| Formula | Space group | Case | Theory | Remark | Result |
|---|---|---|---|---|---|
| Ru<sub>3</sub>VY<sub>2</sub> | P6<sub>3</sub>/mmc, no. 194 | - | r2SCAN | - | maximum phonon energy 33 meV |
| ZrScAgSe<sub>4</sub> | Imma, no. 74 | - | r2SCAN+rVV10 | - | Ag a-axis RMS displacement at 298 K 0.124 angstrom; Ag rms displacement from equilibrium along b, ⟨u_b²⟩^(1/2), at 298 K 0.138 angstrom; rms thermal displacement of Ag atoms parallel to c at 298 K 0.129 angstrom; Sc a-axis RMS displacement at 298 K 0.116 angstrom; Sc rms displacement from equilibrium along b, ⟨u_b²⟩^(1/2), at 298 K 0.111 angstrom; rms thermal displacement of Sc atoms parallel to c at 298 K 0.111 angstrom |
| AlNiNd<sub>3</sub>S<sub>7</sub> | P6<sub>3</sub>, no. 173 | at T = 300 K | r2SCAN | - | 50% quantile of the κ<sub>L</sub>-weighted phonon frequency distribution for a 100 nm grain size 45 cm-1; 90% quantile of the κ<sub>L</sub>-weighted phonon frequency distribution for a 100 nm grain size 111 cm-1 |
| BaCoP<sub>2</sub>O<sub>8</sub> | R-3, no. 148 | - | r2SCAN+U | without LO-TO splitting | highest phonon wavenumber at q = 0 (without LO–TO splitting) 1108 cm-1 |
| Bi<sub>2</sub>MgBa<sub>2</sub> | Cmc2<sub>1</sub>, no. 36 | - | r2SCAN + spin-orbit coupling | The undoped crystal's own electrons and holes change the coefficient by 10 μV/K or more up to 10¹⁸ per cm³ at 600 K and up to 10¹⁹ at 900 K, and the second set's often at heavier doping and lower temperature too. Those values, of which some even have their sign reversed, hang on the gap, and on giving electrons and holes the same relaxation time. r2SCAN usually makes a gap too narrow. HSE06 gives these bands a gap of 0.47 eV | c-axis Seebeck coefficient α<sub>c</sub> (undoped, T = 300 K) -498 μV/K; c-axis Seebeck coefficient α<sub>c</sub> (undoped, T = 600 K) -208 μV/K; c-axis Seebeck coefficient α<sub>c</sub> (undoped, T = 900 K) -120 μV/K |
| Fe<sub>4</sub>ScP<sub>2</sub> | P4<sub>2</sub>/mnm, no. 136 | - | r2SCAN | - | Sc root mean square displacement (1D RMSD) at 298 K 0.080 angstrom; Fe root mean square displacement (1D RMSD) at 298 K 0.083 angstrom; P root mean square displacement (1D RMSD) at 298 K 0.082 angstrom |
| In2O3 | Pbcn | at 300 K | r2SCAN | - | median mean free path (MFP) of heat-conducting phonons 87 nm; median group velocity v<sub>g</sub> of the heat carriers 3.0 km s⁻¹; median lifetime of the phonons responsible for heat conduction 28 ps |
| C5H11CoNO7S | P2_1, No. 4 | - | r2SCAN+rVV10 | without LO-TO splitting | highest phonon wavenumber at q = 0 (without LO–TO splitting) 3642 cm-1 |